DFT results

When the etch step (*Si)3SiCl + HF(g) → (*Si)3SiF + HCl(g) (HF replacing Cl) on chlorine-terminated silicon (111) with one Si-Cl bond per top-layer atom (in-plane cell area of 1.15 nm²) is calculated with HSE06-D3(BJ)//r²SCAN+rVV10 with a ωB97M-V cluster correction (remark: r2SCAN+rVV10 missed its lab check on barriers; a higher saddle may lie on the way), the barrier height ΔE‡ above the adsorbed pre-reaction complex is 1.61 eV, the E_TS (relative to separated reactants) is 1.48 eV and the backward activation energy E_a,b (adsorbed products as reference) is 1.80 eV.